DFT-r2SCAN run on NbWSe4 [C2/m], -1% biaxial strain in the (100) plane (remark: doubtful) finished: electronic DOS in a window of about ±0.4 eV centered on the Fermi energy = 0.430 states/eV per atom
DFT-r2SCAN run on CuAl5 [Pmmn, No. 59], external pressure of 3 GPa finished: electronic DOS in a window of about ±0.4 eV centered on the Fermi energy = 0.365 states/eV per atom
optB88-vdW run on InGaBSb3 [Cm], +2% uniaxial strain along [010] finished: electronic DOS in a window of about ±0.4 eV centered on the Fermi energy = 0.106 states/eV per atom
DFT (LDA) run on NiAgAl3 [P3m1, No. 156], ε_biax = +3.6% in the (0001) plane finished: electronic DOS in a window of about ±0.4 eV centered on the Fermi energy = 0.219 states/eV per atom, strain energy per atom = 31.41 meV/atom, average in-plane normal stress (+ tensile, − compressive) = 8.790 GPa
DFT (LDA) run on W2Ta2SeTe7 [Pm, No. 6] finished: electronic DOS in a window of about ±0.4 eV centered on the Fermi energy = 0.462 states/eV per atom
DFT-PBE run on lithium niobite (LiNbO2) [P-3m1, No. 164] finished: electronic DOS in a window of about ±0.4 eV centered on the Fermi energy = 0.299 states/eV per atom, total energy with respect to the P63/mmc-ordered phase = 478.7 meV/atom
DFT-PBE run on Li8WO6 [R-3, No. 148] (remark: doubtful) finished: electronic DOS in a window of about ±0.4 eV centered on the Fermi energy = 0.456 states/eV per atom
DFT-r2SCAN run on W2NbCrN4 [P3m1], +1% biaxial strain in the (0001) plane finished: electronic DOS in a window of about ±0.4 eV centered on the Fermi energy = 0.484 states/eV per atom, average in-plane normal stress (+ tensile, − compressive) = 7.132 GPa
DFT-PBE run on Hg2Re2O7 [Fd-3m, No. 227] finished: electronic DOS in a window of about ±0.4 eV centered on the Fermi energy = 0.556 states/eV per atom, spin polarisation of the electronic states near the Fermi level = -0.40 %, largest on-site spin moment = 0.531 Bohr magnetons
DFT (LDA) run on TaNb5P6 [Imm2], +1.2% biaxial strain in the (010) plane finished: electronic DOS in a window of about ±0.4 eV centered on the Fermi energy = 0.278 states/eV per atom
PBE+U run on Li3Ga3NbO8 [R-3m, No. 166] (remark: doubtful) finished: electronic DOS in a window of about ±0.4 eV centered on the Fermi energy = 0.243 states/eV per atom
DFT-PBEsol run on MgCd2CoO4 [Cm, No. 8], -3% uniaxial deformation along [001] finished: electronic DOS in a window of about ±0.4 eV centered on the Fermi energy = 0.328 states/eV per atom, largest on-site spin moment = 2.212 Bohr magnetons, strain energy per atom = 3.028 meV/atom, uniaxial stress (tension positive) = -2.158 GPa
DFT-PBEsol run on YBa2Cu3O7 [Pmmm, No. 47], ε_biax = -0.5% in the (001) plane finished: electronic DOS in a window of about ±0.4 eV centered on the Fermi energy = 0.304 states/eV per atom, strain energy per atom = 0.660 meV/atom, average in-plane normal stress (+ tensile, − compressive) = -1.602 GPa
DFT (LDA) run on Sn3Si5C4Ge4 [P3m1, No. 156], external pressure of 7.5 GPa finished: electronic DOS in a window of about ±0.4 eV centered on the Fermi energy = 0.152 states/eV per atom
DFT-PBE run on TiV3O8 [Immm, No. 71] finished: electronic DOS in a window of about ±0.4 eV centered on the Fermi energy = 0.475 states/eV per atom, spin polarisation of the electronic states near the Fermi level = 87.76 %, largest on-site spin moment = 1.094 Bohr magnetons, total energy with respect to the Cmmm-ordered phase = 0.353 meV/atom
DFT-PBE run on NbW3S4Se4 [Pm, No. 6], -1.5% uniaxial deformation along [010] finished: electronic DOS in a window of about ±0.4 eV centered on the Fermi energy = 0.248 states/eV per atom
DFT-r2SCAN run on NbWTi2O8 [Cm, No. 8] finished: electronic DOS in a window of about ±0.4 eV centered on the Fermi energy = 0.135 states/eV per atom
r2SCAN+rVV10 run on GaB5N3P3 [Amm2, No. 38], external pressure of 1.5 GPa finished: electronic DOS in a window of about ±0.4 eV centered on the Fermi energy = 0.019 states/eV per atom
DFT (LDA) run on Cu2SSe [P3m1, No. 156], -0.5% uniaxial deformation along [11-20] finished: electronic DOS in a window of about ±0.4 eV centered on the Fermi energy = 0.329 states/eV per atom
DFT-PBE run on HfSi5C5Sn [P3m1] (remark: doubtful) finished: electronic DOS in a window of about ±0.4 eV centered on the Fermi energy = 0.165 states/eV per atom
DFT (LDA) run on Ni2In-type MnPtGa, AFM, alternating (10-10) planes finished: electronic DOS in a window of about ±0.4 eV centered on the Fermi energy = 0.662 states/eV per atom, largest on-site spin moment = 3.476 Bohr magnetons
RPBE run on Ag3Cu9Sn4 [Pm, No. 6], +3% uniaxial deformation along [001] (remark: doubtful) finished: electronic DOS in a window of about ±0.4 eV centered on the Fermi energy = 0.275 states/eV per atom, strain energy per atom = 3.046 meV/atom
DFT-PBEsol run on Hf5Zr3N8 [Cm, No. 8] finished: electronic DOS in a window of about ±0.4 eV centered on the Fermi energy = 0.304 states/eV per atom
RPBE run on Ti3Nb3Al2C4 [P-3m1, No. 164], ε_biax = +1.5% in the (10-10) plane finished: electronic DOS in a window of about ±0.4 eV centered on the Fermi energy = 0.327 states/eV per atom